First-principles data

cleavage of SiF$_4$* into SiF$_3$* and F* on CsCl-structured RuSi(110) with Ru/Si termination and 14.4 preadsorbed Si per nm², surface cell area 0.97 nm²
functional: harmonic transition-state theory on rev-vdW-DF2
remark: this method missed its lab check on clean surfaces' barriers; the surface itself rearranges
log10 of the reverse reaction rate per site in s⁻¹ at unit coverages and 300 °C: 1.8

a-SiCN:H (21 at.% H, Si$_{46}$N$_{32}$C$_{26}$H$_{28}$), reaction Si-C + HCl → Si-Cl + H-C of one molecule with one Si-C bond, at one 1.94 Å Si–C bond selected for a low transition-state energy, attacked Si coordinated by 2 N and 2 C, leaving C by 4 Si at 85°, 91° and 134° to that bond
functional: r2SCAN+rVV10
remark: the glass is a bond-switching model; this glass's gap and easiest reactions may be those of defects
ZPE correction to the energy of the reactant complex (relative to the isolated molecule and pristine glass): 0.05 eV
zero-point contribution to the energy of reaction (referenced to the isolated molecule and pristine glass): 0.16 eV